Compound & Space group & System & Method & Remark & Result \\
\hline
ordered Mg0.625Zn0.375Se0.75Te0.25 & P1 & P1 order with 50% unlike pairs & PBE0@PBE & - & calculated Eg^dir 3.170 eV \\
ZrPtS2Se2 & - & isolated sheet, +1.5% uniaxial strain in its plane, at right angles to a shortest lattice vector & HSE06@PBE & doubtful & electron affinity χ 4.6 eV \\